Calculated properties

[DFT-r2SCAN] CoNi3Ag4 in R3m, no. 160: density of states within about 0.2 eV of the Fermi energy = 0.660 states/eV per atom, near-E_F spin polarization = -55.76 %, maximum spin magnetic moment on a single atom = 2.049 μ_B
[GFN1-xTB (tight binding)] TiO in P-62m: density of states within about 0.2 eV of the Fermi energy = 0.833 states/eV per atom
[DFT-PBEsol] Zr2MnZn in P4/mmm, no. 123, under an applied pressure of 7.5 GPa: density of states within about 0.2 eV of the Fermi energy = 0.735 states/eV per atom, mean magnitude of the group velocity on the Fermi surface = 3.622 10⁵ m/s
[WC] RuS2 in P42/mnm, no. 136: density of states within about 0.2 eV of the Fermi energy = 0.396 states/eV per atom
[DFT-r2SCAN] TiTaO4 in I-4m2, +0.8% biaxial strain in the (001) plane: density of states within about 0.2 eV of the Fermi energy = 0.358 states/eV per atom, near-E_F spin polarization = 80.67 %, maximum spin magnetic moment on a single atom = 0.678 μ_B, strain-induced change in total energy = 1.429 meV/atom, mean in-plane normal stress in the tension-positive convention = 2.512 GPa
[optPBE-vdW] Rh2Ni in C2/m, no. 12: density of states within about 0.2 eV of the Fermi energy = 1.607 states/eV per atom, near-E_F spin polarization = -15.46 %, maximum spin magnetic moment on a single atom = 0.539 μ_B
[revTPSS] ScPtNS in P4/mmm: density of states within about 0.2 eV of the Fermi energy = 0.233 states/eV per atom, mean magnitude of the group velocity on the Fermi surface = 10.06 10⁵ m/s
[DFT-r2SCAN] PdPb3 in Pmmn, no. 59: density of states within about 0.2 eV of the Fermi energy = 0.425 states/eV per atom
[rev-vdW-DF2] TaWS3Se in R3m, no. 160: density of states within about 0.2 eV of the Fermi energy = 0.436 states/eV per atom
[DFT-PBEsol] Fe4CoNi3 in P4/mmm, no. 123: density of states within about 0.2 eV of the Fermi energy = 0.876 states/eV per atom, near-E_F spin polarization = -29.66 %, maximum spin magnetic moment on a single atom = 2.584 μ_B
[DFT-PBEsol] Zr3Au in P4/mmm, no. 123: density of states within about 0.2 eV of the Fermi energy = 0.741 states/eV per atom, mean magnitude of the group velocity on the Fermi surface = 3.069 10⁵ m/s
[WC] RuCu3Ga5 in I-4m2, at 5 GPa (remark: doubtful): density of states within about 0.2 eV of the Fermi energy = 0.423 states/eV per atom
[SCAN] LaBi in P4/mmm, no. 123: density of states within about 0.2 eV of the Fermi energy = 0.387 states/eV per atom
[WC] Sc3TlO in Pm-3m, no. 221: density of states within about 0.2 eV of the Fermi energy = 0.649 states/eV per atom
[vdW-DF-cx] Ga4N2PAs in Pmm2, no. 25: density of states within about 0.2 eV of the Fermi energy = 0.067 states/eV per atom
[r²SCAN+rVV10] MoOs3 in Pmmn, no. 59, using the CrOs3 cell parameters: density of states within about 0.2 eV of the Fermi energy = 0.689 states/eV per atom
[PBEsol+D3(BJ)] half-Heusler MgCuSb in F-43m, no. 216: density of states within about 0.2 eV of the Fermi energy = 0.132 states/eV per atom
[rMS-RPBEl] Mg2CdAuZn4 in Pm, no. 6: density of states within about 0.2 eV of the Fermi energy = 0.374 states/eV per atom
[DFT-PBEsol] TiCo7 in Fm-3m, no. 225, biaxial ε_∥ = -2.25%, (001) plane: density of states within about 0.2 eV of the Fermi energy = 1.264 states/eV per atom, near-E_F spin polarization = -42.36 %, maximum spin magnetic moment on a single atom = 1.332 μ_B, MAE (positive for easy axis) = 0.039 meV/atom, uniaxial magnetocrystalline anisotropy constant K_u (positive for easy axis) = 0.594 MJ/m³, orbital magnetic moment of the most magnetic element = 0.056 μ_B
[WC] Ca2PtAu in Amm2, no. 38, +1.2% uniaxial deformation along [100]: density of states within about 0.2 eV of the Fermi energy = 0.351 states/eV per atom, mean magnitude of the group velocity on the Fermi surface = 6.775 10⁵ m/s
[DFT-PBEsol] Au5Sn in R32: density of states within about 0.2 eV of the Fermi energy = 0.273 states/eV per atom
[WC] CoWAs2 in P63/mmc, no. 194: density of states within about 0.2 eV of the Fermi energy = 0.522 states/eV per atom
[OFR2] PtCuPTe2 in Cmc21, no. 36, biaxial ε_∥ = +1%, (100) plane: density of states within about 0.2 eV of the Fermi energy = 0.255 states/eV per atom
[DFT-PBEsol] CoPt3Ni4 in Imm2, no. 44, biaxial ε_∥ = -1%, (100) plane: density of states within about 0.2 eV of the Fermi energy = 1.331 states/eV per atom, near-E_F spin polarization = -59.13 %, maximum spin magnetic moment on a single atom = 1.871 μ_B, strain-induced change in total energy = 2.252 meV/atom, mean in-plane normal stress in the tension-positive convention = -2.937 GPa
[OFR2] MgIr2Ga2 in P4/mbm, no. 127: density of states within about 0.2 eV of the Fermi energy = 0.246 states/eV per atom
[DFT-PBEsol] Zr2CdAl in P4/mmm, no. 123: density of states within about 0.2 eV of the Fermi energy = 0.704 states/eV per atom, mean magnitude of the group velocity on the Fermi surface = 3.753 10⁵ m/s, Hill-averaged shear modulus G_H = 44.40 GPa, isotropic Young's modulus in the Voigt–Reuss–Hill (VRH) scheme = 116.4 GPa, elastic constant C11 = 137.7 GPa, elastic constant C12 = 88.84 GPa
[DFT-r2SCAN] Nb3Ir2 in P4/mmm, no. 123: density of states within about 0.2 eV of the Fermi energy = 0.895 states/eV per atom
[DFT-r2SCAN] PdAuAl2 in P-3m1, no. 164, using the PdAuIn2 cell parameters: density of states within about 0.2 eV of the Fermi energy = 0.440 states/eV per atom, mean magnitude of the group velocity on the Fermi surface = 8.480 10⁵ m/s, Hill-averaged shear modulus G_H = 9.49 GPa, isotropic Young's modulus in the Voigt–Reuss–Hill (VRH) scheme = 25.18 GPa, elastic constant C11 = 29.46 GPa, elastic constant C12 = 5.11 GPa
[optB88-vdW] Pd3Al in Pm-3m, no. 221, using the Pd3Sn cell parameters: density of states within about 0.2 eV of the Fermi energy = 0.868 states/eV per atom, mean magnitude of the group velocity on the Fermi surface = 3.218 10⁵ m/s
[DFT-HSE06] Sc2FeIn4Sn2 in I4/mmm, no. 139: density of states within about 0.2 eV of the Fermi energy = 0.320 states/eV per atom
[DFT-HSE06] Ag2Cu2CrTe4 in C2/m, no. 12: density of states within about 0.2 eV of the Fermi energy = 0.288 states/eV per atom, near-E_F spin polarization = 13.97 %, maximum spin magnetic moment on a single atom = 3.595 μ_B
[r²SCAN+rVV10+SOC] Ni3Ga in I4/mmm, no. 139, -1.5% uniaxial deformation along [110] (remark: doubtful: the average over energy may be far from the value at the Fermi level itself, and can even change the other way): density of states within about 0.2 eV of the Fermi energy = 1.316 states/eV per atom